PET-MAD-S 1.6 (machine-learned potential) gives rhombohedral Hf-Pt-Sn compound Hf₆PtSn (No. 148) a ΔE relative to the P3̄ configuration of 13.23 meV/atom.